DFT results

Bi1 F8 Na1 Ni2 in I422 was studied in PBE+U, where its magnetic moment equals 0.33 μB/atom.
Within r2SCAN+rVV10, Mo1 O2 Si1 in P3m1 (under 4 GPa pressure) is found to have a volume per atom of 11.1 Å³ per atom.